Computed values

Crystal	Symmetry	Case	Functional	Remark	Net spin moment of the cell [μB]	Largest spin moment on one atom [μB]
tetragonal CsKHCl	P4mm, no. 99	Vac(Cs)^0, 32-site supercell	r²SCAN	-	0.999	0.068
hexagonal silica (SiO2)	P6_322, no. 182	Ga(Si), 1-in-12 replacement	LDA	-	1	0.098
GaAlNP	P3m1	neutral Ga vacancy (next to 1 N and 3 P), under -1% of biaxial strain in the (0001) plane (on the ordered crystal's own axes), 32-atom cell	r²SCAN	doubtful: the moment doesn't fit the electron count, so bands are partly filled on this k-mesh	0.551	0.064
trigonal ordered Ge1.5Si1.5N4	P31c, no. 159	H(i)^0, 28-site supercell	LDA	doubtful	0.000	0.000
monoclinic ordered Ge0.25Si0.75O2	C2, no. 5	Vac(Si)^0 (site 1 of 2), 24-site supercell	PBEsol	-	4	0.760
MgO	Fm-3m	Bi substituting for Mg, 1 in 16	LDA	doubtful	0.483	0.131
α-LiAlO2	R-3m	P substituting for O, under -0.75% of biaxial strain in the (0001) plane ({111} on the underlying cubic axes), 1 in 14	PBEsol+D3(BJ)	-	1	0.509
M'-YTaO4	P2/c	neutral Ta vacancy, 24-atom cell	AM05	-	3.064	0.907
rutile germanium dioxide	P4_2/mnm, no. 136	Vac(Ge)^0, 24-atom supercell at -2% (001) epitaxial strain	rSCAN	-	4	0.575
CoAl2O4	Fd-3m	Au substituting for Co, 1 in 4	LDA+U	-	2.001	2.736
rhombohedral ordered Mg0.5Zn0.5O	R-3m, no. 166	F(i)^0, 28-site supercell	AM05	-	1	0.470
orthorhombic ordered Ge0.5Si0.5O2	C222_1, no. 20	Al(Ge), 1-in-4 replacement	PBEsol	-	1	0.141